Calculated properties

zinc-blende GaSb in F-43m by DFT (PBEsol) -> radial distance R of the 4 nearest Sb atoms from Ga 2.65 Å
(10-10) surface of fluorinated wurtzite-type ZnO, 11.9 F atoms/nm², reaction ZnI* + F* → Zn vacancy + ZnFI(g) at a top Zn atom (originally bonded to 4 F and 1 O), lateral cell area of 1.34 nm² by ωB97M-V//r²SCAN+rVV10 (remark: not checked against measurements; the surface is metastable, as it has a lower form) -> energy change on desorption of the etch product 2.58 eV
Pca2_1 HfO2 (001) slab in vacuum (4 cation layers), polar axis along c, 2 H2O adsorbed on each surface per 26 Å² cell by one-shot HSE06 on r²SCAN+rVV10 orbitals and geometries (remark: this method missed its lab check; it may have no barrier to the lower form; sensitive to the arrangement of H; only metastable; the k-mesh can miss a band edge) -> depth of the bulk valence band maximum below the vacuum level of the positive polar face 5.33 eV, depth of the bulk valence band maximum below the vacuum level of the negative polar face 6.05 eV
C2H4/NbSi2(10-12) (Si-terminated) by r²SCAN+rVV10//rev-vdW-DF2 (remark: the same calculation in rev-vdW-DF2 missed its lab check) -> E_ad (negative = bound) -1.36 eV, formation energy relative to CH4(g) and H2(g) 1.26 eV
bilayer of MoSSe (Se-Mo-S from the bottom) on MoSe2 midway between AbA BcB and AbA CaC stacking, stacking notation starts at the bottom, capitals mark anions, common in-plane lattice imposed on the layers by RPA@PBEsol on r²SCAN+rVV10 geometries (remark: not checked against measurements; sensitive to the layer spacing, which this method didn't relax) -> relative energy with respect to AbA BcB stacking 15.33 meV per unit cell
Mg replacing In near the interface of an amorphous HfO2 layer on amorphous In3GaZn2O8, in the amorphous In3GaZn2O8, 3.2 Å away from interface 1 by r2SCAN meta-GGA (remark: one site in one model; shallow levels aren't counted) -> stable charge state at the VBM of amorphous In3GaZn2O8 1 e, stable defect charge for the Fermi level at the bottom of the conduction band of amorphous In3GaZn2O8 -1 e
the gas-phase reaction BH2I → BH2 + I by RPBE//PBE0-D3(BJ) (remark: not checked against measurements) -> reaction enthalpy at 298 K 340.7 kJ mol⁻¹
CoSi in P213, (110) surface, outer planes as cut: Co/Co/CoSi/Si at depths of 0.0/0.2/0.9/1.5 Å by rev-vdW-DF2 (remark: not checked against measurements) -> work function 4.73 eV; vs experiment: CoSi (P213): work function = 4.87 eV (polycrystal)